DFT results

When CdHgZn2TeSe3 [Pm, no. 6] is calculated with HSE12, the calculated band gap E_g is 1.09 eV.
When In3Al3SeSTe4 [Cm, no. 8] is calculated with HSEsol, the calculated band gap E_g is 1.89 eV.
When MoNi2Zn(110) surface [P4/mmm, no. 123] (9.3 Å film) is calculated with BEEF-vdW, the calculated band gap E_g is 0.00 eV.
We ran PBEsol on AlO [I4/mmm, no. 139] and found that its calculated band gap E_g is 2.61 eV.